Q: What does HSE06 on r²SCAN geometries give for H-doped cubic SrTiO3 (Pm-3m) with 2.08% of the O sites substituted (1.0×10²¹ cm⁻³) (without spin-orbit coupling, periodic arrangement of neutral dopant atoms, undoped bulk r2SCAN cell dimensions) (remark: not checked against measurements)?
A: The EF − EC is 0.171 eV.

Task: estimate the r2SCAN result for F-43m GaP containing 7.7×10²⁰ cm⁻³ of Se_P defects (3.12% of P sites) (without spin-orbit coupling, periodic arrangement of neutral dopant atoms, undoped bulk r2SCAN cell dimensions) (remark: not checked against measurements; the sampled k-points may miss some valleys).
Answer: EF relative to the CB edge (undoped host, equal number of excess electrons, jellium countercharge) 0.216 eV

Task: estimate the r2SCAN result for InGaZnO4 (R3m) with Zr on 4% of the In sites (4.9×10²⁰ cm⁻³) (crystal with Ga and Zn in separate layers, periodic array of neutral dopants, at the undoped r2SCAN lattice, no spin-orbit coupling) (remark: not checked against measurements).
Answer: height of the Fermi level above the conduction band bottom for rigid-band doping of the pure crystal to the same free-electron density 0.788 eV and DOS at the Fermi level in the rigid-band approximation (undoped host, same electron density) 1.1e+21 per eV per cm³

Task: estimate the r2SCAN result for InSb (F-43m) with S on 3.12% of the Sb sites (4.5×10²⁰ cm⁻³) (periodic array of neutral dopants, at the undoped r2SCAN+rVV10 lattice, no spin-orbit coupling) (remark: not checked against measurements; the Fermi level is uncertain; the doped cell's gap is inverted; the sampled k-points may miss some valleys).
Answer: EF − EC 1.069 eV

Q: What does HSE06 on r²SCAN+rVV10 geometries give for γ-InSe (R3m) doped with Cl on 3.12% of the Se sites (5.3×10²⁰ cm⁻³) (bulk layered crystal, ordered array of neutral dopants, site bonded to 3 In in the upper half of its layer (along z), undoped r2SCAN+rVV10 lattice, no SOC) (remark: not checked against measurements; the sampled k-points may miss some valleys)?
A: The EF relative to the CB edge (undoped host, equal number of excess electrons, jellium countercharge) is 0.820 eV.

Q: What does r2SCAN give for selenium-doped In2O3 (Ia-3) with [Se_In] = 1.9×10²¹ cm⁻³ (6.25% of that sublattice) (periodic supercell, dopant charge state q = 0, site next to 6 O, undoped r2SCAN cell parameters, site point group 1, SOC not included) (remark: not checked against measurements; another form is close in energy, and other methods may prefer it)?
A: The EF − EC is 1.275 eV.

Q: What does TASK on r²SCAN geometries give for Ti_Zn-doped Zn2SnO4 (P4122) at 6.25% site fraction, 1.5×10²¹ Ti/cm³ (periodic supercell, dopant charge state q = 0, site next to 6 O, undoped r2SCAN cell parameters, site point group 2, SOC not included) (remark: not checked against measurements)?
A: The EF relative to the CB edge (undoped host, equal number of excess electrons, jellium countercharge) is 1.301 eV.

Task: estimate the LAK on r²SCAN+rVV10 geometries result for HfS2, P-3m1 phase, with 2.08% of S replaced by Cl (6.2 × 10^20 cm^-3) (ordered uncharged dopants in a bulk layered crystal, r2SCAN+rVV10-optimized lattice of the undoped material, spin-orbit effects ignored) (remark: not checked against measurements).
Answer: height of the Fermi level above the conduction band bottom for rigid-band doping of the pure crystal to the same free-electron density 0.108 eV and DOS at the Fermi level in the rigid-band approximation (undoped host, same electron density) 1e+22 per eV per cm³

Q: What does TASK on r²SCAN geometries give for GaAlAs2 in the P-4m2 structure with 3.12% substitution of As by Te (6.8×10²⁰ cm⁻³) (long-range-ordered alloy, regularly spaced neutral dopants, constrained to the pristine r2SCAN cell, no SO coupling) (remark: not checked against measurements; the sampled k-points may miss some valleys)?
A: The EF − EC is 0.442 eV.

Task: estimate the r2SCAN result for F-43m BP containing 6.7×10²⁰ cm⁻³ of Se_P defects (1.56% of P sites) (without spin-orbit coupling, periodic arrangement of neutral dopant atoms, undoped bulk r2SCAN cell dimensions) (remark: not checked against measurements).
Answer: EF − EC 0.187 eV

Q: What does r2SCAN give for cubic ZnS (F-43m) with Al/(Al+Zn) = 3.12% (8.0×10²⁰ cm⁻³) (without spin-orbit coupling, periodic arrangement of neutral dopant atoms, undoped bulk r2SCAN cell dimensions) (remark: not checked against measurements; the Fermi level is uncertain; the sampled k-points may miss some valleys)?
A: The EF − EC is 1.004 eV.

Q: What does LAK on r²SCAN geometries give for InGaZnO4 (R3m) with [Ti_In] = 4.9×10²⁰ cm⁻³ (4% of all In sites) (ordered uncharged dopants in a crystal with separate gallium and zinc layers, r2SCAN-optimized lattice of the undoped material, spin-orbit effects ignored) (remark: not checked against measurements)?
A: The EF relative to the CB edge (undoped host, equal number of excess electrons, jellium countercharge) is 0.763 eV.